Calculations on the (100) surface of Ru2GeSi [P21] (14.4 Å film) with PBE yield a surface energy σ of 1.76 J m⁻². Calculations on the (100) face of tetragonal PtBaSi3 [I4mm, #107] (6.6 Å film) with PBEsol yield a surface energy σ of 1.01 J m⁻². With PBEsol, we obtain for the (010) face of orthorhombic GaBO2S [Ima2, #46] (9.0 Å film) a surface energy σ of 0.47 J m⁻². With LDA, we obtain for the (010) face of monoclinic ordered NiGe0.5Si0.5 [P21/m, #11] (8.4 Å film) a surface energy σ of 2.05 J m⁻². With MACE-MPA-0 (machine-learned potential), we obtain for the (0001) face of rhombohedral W4Nb [R-3m, #166] (13.9 Å film) a surface energy σ of 3.92 J m⁻². With LDA, we obtain for the (001) surface of Ba2HfO4 [I4/mmm] (6.8 Å film) (remark: doubtful: it includes the strain energy of another functional's geometry) a surface energy σ of 0.81 J m⁻². Calculations on the (11-20) face of rhombohedral Hg2MgLi4Ge [R3m, #160] (6.8 Å film) with PBEsol yield a surface energy σ of 0.74 J m⁻². Calculations on the (110) face of cubic copper monoselenide (CuSe) [F-43m, #216] (5.7 Å film) with PET-MAD-S 1.6 (machine-learned potential) yield a surface energy σ of 0.53 J m⁻². Calculations on the (0001) face of rhombohedral gallium(III) arsenide (GaAs) [R-3m, #166] (6.7 Å film) with WC (remark: doubtful: it includes the strain energy of another functional's geometry) yield a surface energy σ of 0.81 J m⁻². Experimentally, GaAs (F-43m) has a surface energy of 0.73 J/m² (single crystal, (110) face, indentation bend fracture). Calculations on the (110) surface of B2 AlNi [Pm-3m] (16.4 Å film) with EAM (force field) yield a surface energy σ of 1.89 J m⁻². Calculations on the (010) face of monoclinic AlMo2WN4 [Cm, #8] (6.2 Å film) with PBE yield a surface energy σ of 1.10 J m⁻². With PBEsol, we obtain for the (100) face of tetragonal ordered CsCl0.2Br0.8 [I4/m, #87] (5.6 Å film) a surface energy σ of 0.13 J m⁻². Calculations on the (001) face of orthorhombic WCoP [Pnma, #62] (13.5 Å film) with r²SCAN+SOC (remark: doubtful: it includes the strain energy of another functional's geometry) yield a surface energy σ of 2.58 J m⁻². With WC, we obtain for the (11-20) face of trigonal Al2GaSb3 [P3m1, #156] (6.5 Å film) (remark: doubtful: it includes the strain energy of another functional's geometry) a surface energy σ of 0.65 J m⁻². With PBE, we obtain for the (100) face of tetragonal In2GaPAs2 [I-4m2, #119] (6.3 Å film) a surface energy σ of 0.56 J m⁻². Calculations on the (11-20) surface of Pb4GeSeTe4 [R3m] (4.4 Å film) with PBE (remark: doubtful: it includes the strain energy of another functional's geometry) yield a surface energy σ of 0.14 J m⁻². With PBEsol, we obtain for the (11-20) surface of PtAu [P-6m2] (4.2 Å film) a surface energy σ of 1.81 J m⁻². Calculations on the (100) surface of cotunnite-type CaH2 [Pnma] (8.9 Å film) with PBE yield a surface energy σ of 0.54 J m⁻². Calculations on the (11-20) surface of InGaNAs [P3m1] (7.4 Å film) with PBE yield a surface energy σ of -0.18 J m⁻². With MACE-MPA-0 (machine-learned potential), we obtain for the (100) face of tetragonal ordered Ga0.2Al0.8P [I-4m2, #119] (5.8 Å film) a surface energy σ of 0.81 J m⁻². With PET-OMAD-S (machine-learned potential), we obtain for the (110) face of zinc-blende boron nitride (3.8 Å film) a surface energy σ of 3.25 J m⁻². Calculations on the (11-20) face of trigonal Sn2CuAu [P-3m1, #164] (4.3 Å film) with PET-MAD-S 1.6 (machine-learned potential) yield a surface energy σ of 0.76 J m⁻². Calculations on the (11-20) surface of LuGaO3 [R3c] (10.8 Å film) with PBE yield a surface energy σ of 1.02 J m⁻². With PET-OMAD-S (machine-learned potential), we obtain for the (010) surface of MoGe2 [Pnma] (5.2 Å film) a surface energy σ of 1.95 J m⁻². With PBEsol+D3(BJ), we obtain for the (11-20) surface of Si2CGe [P3m1] (6.9 Å film) (remark: doubtful: it includes the strain energy of another functional's geometry) a surface energy σ of 0.77 J m⁻². Calculations on the (101) surface of CaCo2As2 [I4/mmm] (11.0 Å film) with CHGNet 0.3.0 (machine-learned potential) yield a surface energy σ of 0.80 J m⁻². With PBE, we obtain for the (11-20) face of trigonal PdTeSe [P3m1, #156] (5.8 Å film) (remark: doubtful: it includes the strain energy of another functional's geometry) a surface energy σ of 0.57 J m⁻². With LDA, we obtain for the (110) surface of HfTiN2 [P4/mmm] (4.4 Å film) (remark: doubtful: it includes the strain energy of another functional's geometry) a surface energy σ of 1.85 J m⁻². With PBE, we obtain for the (010) face of orthorhombic WVSi4 [Cmmm, #65] (3.9 Å film) (remark: doubtful: it includes the strain energy of another functional's geometry) a surface energy σ of 2.31 J m⁻². Calculations on the (010) surface of MnP-type PdSi [Pnma] (3.5 Å film) with PET-OMAD-S (machine-learned potential) yield a surface energy σ of 1.46 J m⁻². With LDA, we obtain for the (110) surface of K2MgMnF6 [C2/m] (6.2 Å film) (remark: doubtful: it includes the strain energy of another functional's geometry) a surface energy σ of 0.60 J m⁻². Calculations on the (100) face of orthorhombic RuMo2TiN2 [Imm2, #44] (6.3 Å film) with r²SCAN+rVV10 (remark: doubtful: it includes the strain energy of another functional's geometry) yield a surface energy σ of 2.18 J m⁻².